Calculated properties

optB88-vdW gives Al9TaTi2(100) surface [C2/m] (20.5 Å film) a work function φ of 4.29 eV. r2SCAN gives a (001)-oriented slab of Sn2Pd8Pt (about 12 Å thick (on the ordered crystal's own axes), with Ni for the outermost Pd) (remark: doubtful) a work function φ of 4.41 eV. HSE06 gives a (110)-oriented slab of ZrHfCSi (about 12 Å thick (on the ordered crystal's own axes), with Al for the outermost Si) a work function φ of 4.68 eV. HSEsol gives CaSr4Ba(110) surface [P4/mmm] (13.3 Å film) (remark: doubtful: the cells may differ in a second way, such as a distortion that only some of them made, so their differences needn't come from the stated change) a work function φ of 2.57 eV. HSE06 predicts that Al4RhY2Ge2(100) surface [I4/mmm] (4.2 Å film) has a work function φ of 3.86 eV. LDA gives a (10-10)-oriented slab of Al3Ni2CoZr3 (about 12 Å thick (on the ordered crystal's own axes), with Pt for the outermost Ni) a work function φ of 4.13 eV. r2SCAN predicts that the (010) surface of LaAu3Ge [Cm] (9.7 Å film) has a work function φ of 4.04 eV. HSE06 gives the (100) surface of Fe7Co [I4/mmm] (9.9 Å film) a work function φ of 4.75 eV. r2SCAN gives Zn2IrY8(110) surface [C2/m] (14.5 Å film) a work function φ of 3.08 eV. HISS+SOC predicts that a sheet of Zr2TaSe6 [R-3] (1 layer) has a work function φ of 5.04 eV. PBEsol gives perovskite TiGdO3(001) surface (8.0 Å film) a work function φ of 2.94 eV. PBEsol predicts that SnHgCa2(110) surface [Fm-3m] (10.7 Å film) (remark: doubtful: the k-mesh, or the interpolation on it, may be too coarse) has a work function φ of 3.22 eV. r2SCAN+rVV10 gives Ir3W(111) surface [Pm-3m] (8.9 Å film) a work function φ of 5.48 eV. PBEsol predicts that TlMg2(10-10) surface [P-62m] (21.1 Å film) has a work function φ of 3.85 eV. PBEsol predicts that the (001) surface of IrPtGe2 [P21/m] (18.6 Å film) has a work function φ of 4.58 eV. r2SCAN gives Ga7Cu2Sr3(100) surface [C2/m] (9.1 Å film) a work function φ of 3.11 eV. HSE06 predicts that La6CN2(110) surface [P-1] (6.2 Å film) has a work function φ of 2.46 eV. r2SCAN+rVV10 predicts that Al3Cu2CoZrHf2(110) surface [Amm2] (5.6 Å film) has a work function φ of 3.94 eV. r2SCAN predicts that AlGaTi(001) surface [I41/amd] (6.0 Å film) has a work function φ of 4.33 eV. r2SCAN gives Co4ZrGe6(001) surface [I-42m] (8.5 Å film) a work function φ of 5.05 eV. r2SCAN gives Ga4Rh5Fe(110) surface [P4/mmm] (6.3 Å film) a work function φ of 4.83 eV. rMS-RPBEl predicts that a (110)-oriented slab of RhMg2 (about 11 Å thick, with In for the outermost Mg) has a work function φ of 4.30 eV. vdW-DF2 gives CuPt3(110) surface [P4/mmm] (5.8 Å film) a work function φ of 5.77 eV. rVV10 predicts that a 2D sheet of BiZnMg [C2/m] (2 layers) has a work function φ of 4.13 eV. PBEsol predicts that Pd2Cr2C(10-11) surface [R-3m] (7.2 Å film) (remark: doubtful) has a work function φ of 4.62 eV. mBEEF predicts that Mg2Si(100) surface [P4/nmm] (6.2 Å film) has a work function φ of 4.06 eV. r2SCAN gives Hf3Si(100) surface [I-4] (10.8 Å film) a work function φ of 3.66 eV. LDA predicts that Zn6Au8Pd(0001) surface [R-3] (10.6 Å film) has a work function φ of 5.07 eV. r2SCAN gives Nb2TiC2(110) surface [C2/c] (17.8 Å film) a work function φ of 3.55 eV. r2SCAN+rVV10 gives a 2D sheet of CdTlF2Br [P4mm] (3 layers) (remark: doubtful) a work function φ of 2.38 eV. WC gives Ti2Zr2C3(001) surface [C2/m] (15.8 Å film) a work function φ of 2.68 eV. PBEsol predicts that Al6CuPt3(11-20) surface [P3m1] (6.3 Å film) has a work function φ of 4.69 eV.